RPBE//r2SCAN+rVV10 run on OH-terminated a-SiO2, 4.1 OH/nm², etch step (*O)2Si(OH)2 + HF(g) + NH3(g) → (*O)SiF(OH)2 + *OH + NH3(g) (HF breaking the Si-O back bond, with NH3 as the proton's relay), site with one Si atom initially bonded to four O atoms (1.60, 1.63, 1.64, 1.64 Å), 1.45 nm² surface cell (remark: r2SCAN+rVV10 missed its lab check on barriers; a higher saddle may lie on the way; one patch of a glass that a learned potential made; one site of one small amorphous model; the saddle covers only a later part of the step; the saddle covers only part of the step; the surface is metastable, as it has a lower form) finished: reverse barrier from the adsorbed products = 0.24 eV
HSE06-D3(BJ)//r2SCAN+rVV10 run on Si(100)-(2×1) passivated with one Cl per dimer atom (two per dimer), etch step (*Si)2(*SiCl)SiCl + Cl(g) → (*Si)(*SiCl)SiCl2 + *Si• (Cl• breaking the Si-Si back bond; biaxially strained by -2%), simulation cell with a 1.14 nm² cross-section parallel to the surface (remark: this method missed its lab check on barriers; a barrierless path may exist; a lower path may exist; its electronic state is in doubt; semilocal DFT tends to lower or remove radicals' barriers; the saddle may be that of another motion) finished: activation energy of the reverse reaction, measured from an intermediate = 1.24 eV